Calculated properties

r2SCAN run on KLuO2 in P6_3/mmc, no. 194 finished: ε_s = 13.0
r2SCAN+rVV10 run on Mg2NbPd3 in P4/mmm, no. 123 finished: density of states within about 0.2 eV of the Fermi energy = 0.384 states/eV per atom
PBEsol run on MoRh3Ga2 in P4/mmm, no. 123 finished: second-order elastic constant C33 = 285.7 GPa, second-order elastic constant C44 = 129.6 GPa, polycrystalline Poisson's ratio ν (Hill average) = 0.317, polycrystalline P-wave velocity = 5.824 km/s, polycrystalline transverse sound velocity = 3.012 km/s, Debye characteristic temperature from elastic data = 419.7 K
r2SCAN run on CaYZn in Cm, no. 8 finished: V/N = 28.2 Å³ per atom
PBEsol run on CsK2RhCl6 in R-3, at 6 GPa finished: wavenumber of the lowest-lying optical phonon at the Brillouin zone centre (negative if imaginary) = 22.14 1/cm
GW (G0W0 from r2SCAN) run on Sc2InN3 in P-3m1, no. 164, under biaxial strain of -1.2% in the (0001) plane finished: computed band gap = 2.03 eV
HSE06+D3(BJ) run on Zr3S2Se2Te2 in P3m1, no. 156 finished: V/N = 24.4 Å³ per atom
optB86b-vdW run on Zr2PtCuAl4 in Amm2 (remark: doubtful: it includes the strain energy of another functional's geometry) finished: ΔE_f = -0.66 eV/atom